compound, symmetry, system, functional, E_vac − E_CBM [eV]
ordered Hg0.5Zn0.5Te(100) surface, "Pna2_1, No. 33", 11.5 Å slab, r2SCAN+SOC, 4.02